[DFT-r2SCAN] Ta₄W₃Ru (space group Pmmm), (010) facet: surface energy per unit area = 3.09 J m⁻²
[r²SCAN+rVV10] K₂SiAs₂ (space group Ibam), (110) facet: surface energy per unit area = 0.33 J m⁻²
[DFT-r2SCAN] Nb₅SiB₂ T2 phase, (105) facet: surface energy per unit area = 2.95 J m⁻²
[DFT-r2SCAN] Co₂ZnSi (space group P4/mmm), (001) facet: surface energy per unit area = 2.09 J m⁻²
[r²SCAN+rVV10] In₅SnSb₃Te (space group C222₁), (401) facet: surface energy per unit area = 0.57 J m⁻²
[r²SCAN+rVV10] K2NiF4-type CaNdAlO₄ (space group I4mm), (110) facet: surface energy per unit area = 1.69 J m⁻²
[r²SCAN+rVV10] PdTeCl₂ (space group P1̄), (110) facet: surface energy per unit area = 0.26 J m⁻²
[DFT-r2SCAN] CsCl-type CsBr (space group Pm-3m), (321) surface: surface energy per unit area = 0.17 J m⁻²
[r²SCAN+rVV10] Na3HgBi (space group P21/m), (110) surface: surface energy per unit area = 0.44 J m⁻²
[DFT-r2SCAN] Nb2Rh5 (space group Cmmm), (131) surface: surface energy per unit area = 2.67 J m⁻²
[DFT-r2SCAN] GaSbO4 (space group P21/c), (010) surface: surface energy per unit area = 1.29 J m⁻²
[DFT-r2SCAN] Sc₂SnTe₄ (space group C2/m), (100) facet: surface energy per unit area = 0.11 J m⁻²